Calculated properties

Task: estimate the r2SCAN+rVV10 result for a free-standing (-101) film of 8 cation layers cut from monoclinic (P21/c) HfO2 (with 3 HCl taken up on each face per 35 Å² cell) (remark: not checked against measurements).
Answer: mean Bader charge of ClH bound to no cations (at the surface) 0.00 e and mean bond length of OH bound to 2 cations (at the surface) 2.12 Å